Computed values

r2SCAN+rVV10 run on Cs2NbSeBr5 (space group I4mm) finished: calculated density = 4.59 g/cm³, E_hull (compound itself excluded from the hull) = -1 meV per atom, atomization energy per atom = 3.56 eV atom⁻¹
r²SCAN run on C3 Co1 Mn1 N3 (space group P1̄, No. 2) finished: calculated band gap = 0.00 eV